crystal	symmetry	system	theory	remark	result
tetragonal MoSi2	I4/mmm	freestanding 2.27 nm thick membrane with (110) surface orientation, made, number of atomic layers N = 10	PBEsol + non-self-consistent spin-orbit coupling on rescaled r2SCAN geometries	-	density of states at the Fermi level 0.283 states/(eV atom)
bimolecular gas-phase exchange Hf(C2H5)F3 + Zn(C2H5)2 → Hf(C2H5)2F2 + Zn(C2H5)F	-	-	collision-limit rate theory on r2SCAN-D4//ωB97X-D3(BJ)	not checked against measurements; no saddle was found, and the real rate may be far lower	log10 of an upper bound on the rate constant in cm³ molecule⁻¹ s⁻¹ (100 °C, high-pressure limit) -25.5; log10 of an upper bound on the rate constant in cm³ molecule⁻¹ s⁻¹ (200 °C, high-pressure limit) -22.1; log10 of an upper bound on the rate constant in cm³ molecule⁻¹ s⁻¹ (300 °C, high-pressure limit) -19.9; log10 of an upper bound on the rate constant in cm³ molecule⁻¹ s⁻¹ (400 °C, high-pressure limit) -18.3
a bilayer of α-In2Se3-type In2S3 (fourfold side up) on α-In2Se3-type In2S3 (fourfold side down) in AbBcA BaCcB stacking	-	at -4% biaxial strain, sites lettered from the bottom, anions in capitals	rev-vdW-DF2	not checked against measurements; a layer's own planes slip at some shifts, so it may keep its form only by symmetry	interlayer spacing between the facing atomic planes 2.966 Å; electrostatic potential step (vacuum above minus below) 12.6 mV; interlayer shear mode of rigid layers 13.8 cm-1; interlayer breathing mode of rigid layers 25.3 cm-1; mean electrostatic potential at the upper layer's atoms minus the lower's 12.5 mV
reaction MoOCl4(g) + 4/3 Al(CH3)3(g) → Mo(s) + 4/3 AlCl3(g) + CO(g) + 3/2 H2(g) + 3 CH3(g)	-	-	rev-vdW-DF2	this method missed its lab check, putting depositions too far uphill	electronic reaction energy 4.24 eV; reaction free energy with each gas at 1 bar (200 °C) 0.90 eV; reaction free energy with each gas at 1 bar (300 °C) 0.32 eV; reaction free energy with each gas at 1 bar (400 °C) -0.26 eV
the gas-phase dissociative electron attachment e⁻ + GaMe2(NC4H8) → GaMe(NC4H8)⁻ + CH3	-	ligand: pyrrolidino	CCSD(T)//ωB97X-D3(BJ)	not checked against measurements	thermochemical threshold energy at 0 K 1.97 eV
H interstitial in amorphous In-La-O (In:La = 5:1)	-	-	HSE06 hybrid DFT	a learned potential made the glass; not checked against measurements	standard deviation over sites of the lowest single-hop barrier (charge +1, the proton moves to another O) 0.31 eV; standard deviation over sites of the lowest single-hop barrier (charge -1, H moves among the metals) 0.19 eV
clean m-HfO2(001)	-	surface Hf atom (bonded to 5 O, and to F and Xe of the adsorbate; 1.0 Å below the adsorbate-free surface's top heavy atom) beside reacted XeF2 (split into Xe (on Hf) and 2 × F (on Hf)), surface concentration Γ = 0.95 nm⁻²	r2SCAN ΔSCF on r2SCAN+rVV10 geometries	its lab check passed, but had no case like this; the surface is metastable, as it has a lower form; its calibration, in a metal, may not carry over; other products may be lower; less sure for a transition metal in a compound	core-level Hf 4f7/2 binding energy (from the vacuum level of the adsorbate-free surface, calibrated to one measured line) 22.36 eV
amorphous indium zinc oxide with an atomic In:Zn ratio of 2:1	-	O atom (bonded to 3 In and 1 Zn at 1.94 to 2.21 Å), non-defective cell, melt-quench realization 6	r2SCAN with semicore states	such values missed their lab check; a learned potential made the glass	quadrupole coupling C_Q of ¹⁷O -2.15 MHz
amorphous SiO2 with 4.1 OH per nm²	-	band of the C-C stretch of CH3 bonded to C (mixed with the N-C stretch of CH2 bonded to C and N; the lower in wavenumber of 2 such; one mode per cell) at the reacting site after the step O-H* + (O)2Hf(NEtMe)2* → (O)3Hf(NEtMe)* + HNEtMe (earlier: Hf(NEtMe)4 binds at O-H and loses NEtMe as HNEtMe, then the grafted group loses NEtMe as HNEtMe to another O-H), 1.5 nm² cell	rev-vdW-DF2	not checked against measurements; one small patch, and a learned potential made the glass; the product may have lower forms	infrared intensity (per cell, field normal to the surface) 43 km/mol
aqueous-phase F⁻ attack that cleaves the Si–N bond of the SiN_x model cluster Si(NH2)2(OH)-NHSiH3	-	6 additional explicit H₂O, etchant at 1 mol L⁻¹, associative reaction path	ωB97M-V/C-PCM//B3LYP-D4	this method missed its lab check; in ωB97M-V/SMD it lies below a neighboring minimum, so is no barrier from that side	Gibbs energy of the third transition state relative to the separated reactants (Si-N breaks and H transfer, 25 °C) 46.8 kJ/mol
cubic C	Fd-3m	(Al_C–Al_C) defect complex, lowest-energy structure taken separately for each charge	HSE06 hybrid DFT	the pair may not be bound	change in formation energy at a hydrostatic volume change of -1.5% (charge -1, Fermi level at the valence band top) 791 meV; change in formation energy at a hydrostatic volume change of +1.5% (charge -1, Fermi level at the valence band top) -780 meV; change in formation energy at -2% biaxial strain in the (001) plane in the most favourable orientation (charge -1, Fermi level at the valence band top) 1484 meV; change in formation energy at +2% biaxial strain in the (001) plane in the most favourable orientation (charge -1, Fermi level at the valence band top) -2223 meV; change in formation energy at -1% strain under uniaxial stress along [110] in the most favourable orientation (charge -1, Fermi level at the valence band top) 239 meV; change in formation energy at +1% strain under uniaxial stress along [110] in the most favourable orientation (charge -1, Fermi level at the valence band top) -571 meV
InGaZnO4 (space group R3m) doped with 1.4×10²¹ cm⁻³ Se on 11.1% of the Ga sites	-	crystal with separate Ga and Zn layers, neutral dopants in a periodic supercell, undoped r2SCAN lattice parameters, Cs site symmetry, without SOC	r2SCAN meta-GGA	not checked against measurements; another form is close in energy, and other methods may prefer it	shift of the valence band edge on doping (aligned at the host's cores) -0.011 eV; spectral weight kept by the valence band edge 67 %; share of the valence band edge on Se 1.0 %; spin splitting of the valence band edge (minority minus majority) 0.006 eV; shift of the conduction band edge on doping (aligned at the host's cores) 0.384 eV; spectral weight kept by the conduction band edge 76 %